Calculations on Ge3 Pb1 S2 Se4 Sn2 (Amm2, no. 38) with DFT-HSE06 yield a computed bandgap of 0.61 eV.
With DFT-HSE06, we obtain for Ge1 Ni3 Si2 Ti3 (P-62m, no. 189) (keeping the Ti₃Pd₃GeSi₂ lattice) a computed bandgap of 0.00 eV.
With OFR2, we obtain for As1 Au1 Ba1 (P-6m2, no. 187) a computed bandgap of 0.00 eV.
Calculations on CdHg3Zn4S8 (P3m1) with DFT (LDA) (remark: doubtful: the gap is so narrow that the bands may be crossed or inverted) yield a computed bandgap of 0.10 eV.
With HSE06@PBE, we obtain for ordered CaMg₁.₅Cd₀.₅Sb₂ (Cm, no. 8) a computed bandgap of 1.17 eV.
Calculations on Hf2 Se6 Zr1 (R-3, no. 148) with DD-r2SCANH yield a computed bandgap of 1.25 eV.
Calculations on ordered Mg₀.₅Hg₀.₅Te (Pmn2₁, no. 31) (at 3 GPa) with DFT-PBEsol yield a computed bandgap of 0.77 eV.
Calculations on CsYIn2Br5Cl (P1) with DFT-HSE06 yield a computed bandgap of 4.03 eV.
With DFT-HSE06, we obtain for SrGaInS4 (P4/nbm) a computed bandgap of 3.38 eV.
Calculations on ordered LiBa₀.₅Ca₀.₅Bi (P-3m1, no. 164) with DFT-HSE06 yield a computed bandgap of 0.62 eV.
Calculations on BaNiZnAs2 (I-4m2) with rSCAN yield a computed bandgap of 0.00 eV.
With DD-PBE0, we obtain for Al6 N5 P1 (P31m, no. 157) (-2.4% equibiaxial strain in (0001)) a computed bandgap of 4.70 eV.